Computed values

At the r²SCAN+rVV10 level, a nonpolar o-phase (Pbcn) Hf0.5Zr0.5O2 (100) film with 6 layers of metal ions and vacuum on both sides (indexed on a 4.9 × 5.7 × 5.2 Å cell, Hf and Zr in alternate planes, at +3% biaxial strain, bare) (remark: the same calculation in HSE06 missed its lab check; the k-mesh can miss a band edge) shows an ionisation energy I from bulk E_v (mean of top and bottom faces) of 7.96 eV.
At the r²SCAN+rVV10 level, a free-standing (011) slab of monoclinic (P21/c) HfO2 with 8 cation layers (with 4 H2O taken up on each face per 37 Å² cell) (remark: not checked against measurements; some molecules are loosely bound and turn easily; sensitive to the arrangement of H; the k-mesh can miss a band edge) shows an IP (average of both sides) of 5.25 eV.